crystal	case	method	remark	initial-state Zn 1s core-level shift (CLS) from the mean Zn binding energy in the defect-free film [eV]	initial-state ΔBE(Zn 1s) vs. the same atom without the defect [eV]
a-InZnO (In:Zn = 1:1)	Zn atom (bonded to 4 O; 3.68 Å from the defect) at an O vacancy holding one H (charge -1; as H on metal; the missing O was bonded to 1 In and 3 Zn; nearest metals Zn at 1.8 Å, Zn at 2.1 Å, In at 2.2 Å, Zn at 2.4 Å and Zn at 3.3 Å)	DFT-r2SCAN	not checked against measurements; a learned potential made the glass; it may ionize in a larger cell; metals trap two of the electrons, and in HSE06 such forms are almost never as stable as charge +1; without the cell's charged background, about 0.2 eV higher per unit of positive charge; with the core hole its sign may differ	-0.13	0.06
a-In–Ga–Zn–O with cation ratio In:Ga:Zn = 1:1:2	Zn atom (bonded to 4 O; 2.48 Å from the defect) at interstitial H (charge -1; as H on metal; nearest metals Zn at 1.7 Å, In at 2.0 Å, Zn at 2.5 Å, Ga at 3.1 Å and Zn at 3.1 Å)	DFT-r2SCAN	not checked against measurements; a learned potential made the glass; usually not the lowest form at this charge; without the cell's charged background, about 0.2 eV higher per unit of positive charge; with the core hole its sign may differ	-0.16	-0.04
amorphous In-Ga-Zn oxide (In:Ga:Zn = 1:3:6)	Zn atom (bonded to 4 O; 3.72 Å from the defect) at interstitial H (charge -1; as a hydroxyl; nearest metals Zn at 2.4 Å, Zn at 2.4 Å, Zn at 2.6 Å, Ga at 2.7 Å and Ga at 2.8 Å)	DFT-r2SCAN	not checked against measurements; a learned potential made the glass; metals trap two of the electrons, and in HSE06 such forms are almost never as stable as charge +1; includes a lasting rearrangement of the glass; without the cell's charged background, about 0.2 eV higher per unit of positive charge; with the core hole its sign may differ	0.02	0.11
a-InZnO (In:Zn = 1:3)	Zn atom (bonded to 5 O; 3.68 Å from the defect) at interstitial H (charge -1; as H on metal; nearest metals Zn at 1.6 Å, Zn at 1.8 Å, In at 2.2 Å, Zn at 2.6 Å and Zn at 3.4 Å)	DFT-r2SCAN	not checked against measurements; a learned potential made the glass; usually not the lowest form at this charge; includes a lasting rearrangement of the glass; without the cell's charged background, about 0.2 eV higher per unit of positive charge; with the core hole its sign may differ	-0.01	0.07
a-In–Ga–Zn–O with cation ratio In:Ga:Zn = 2:1:2	Zn atom (bonded to 4 O; 2.72 Å from the defect) at an O vacancy (charge +2; the missing O was bonded to 2 In and 2 Zn; nearest metals In at 2.4 Å, Zn at 2.7 Å, In at 2.8 Å, Zn at 3.2 Å and In at 3.6 Å)	DFT-r2SCAN	not checked against measurements; a learned potential made the glass; includes a lasting rearrangement of the glass; without the cell's charged background, about 0.2 eV higher per unit of positive charge; with the core hole its sign may differ	0.41	0.36
reduced-density amorphous InGaZnO4 (ρ = 5.24 g cm⁻³)	Zn atom (bonded to 4 O; 2.47 Å from the defect) at interstitial H (charge +1; as a hydroxyl; nearest metals Ga at 2.3 Å, Zn at 2.5 Å, In at 2.6 Å, Ga at 2.8 Å and Zn at 3.4 Å)	DFT-r2SCAN	not checked against measurements; a learned potential made the glass; includes a lasting rearrangement of the glass; without the cell's charged background, about 0.2 eV higher per unit of positive charge; with the core hole its sign may differ	-0.11	0.13
a-In–Ga–Zn–O with cation ratio In:Ga:Zn = 5:1:3	Zn atom (bonded to 4 O; 3.88 Å from the defect) at an O vacancy (charge +2; the missing O was bonded to 3 In and 1 Ga; nearest metals In at 2.3 Å, In at 2.3 Å, Ga at 2.5 Å, In at 2.6 Å and In at 3.4 Å)	DFT-r2SCAN	not checked against measurements; a learned potential made the glass; without the cell's charged background, about 0.2 eV higher per unit of positive charge; with the core hole its sign may differ	-0.08	-0.10
amorphous Ga-Zn oxide (Ga:Zn = 1:2)	Zn atom (bonded to 4 O; 2.51 Å from the defect) at interstitial H (charge +1; as a hydroxyl; nearest metals Zn at 2.5 Å, Zn at 2.5 Å, Zn at 2.5 Å, Zn at 2.9 Å and Ga at 2.9 Å)	DFT-r2SCAN	not checked against measurements; a learned potential made the glass; without the cell's charged background, about 0.2 eV higher per unit of positive charge; with the core hole its sign may differ	0.32	0.11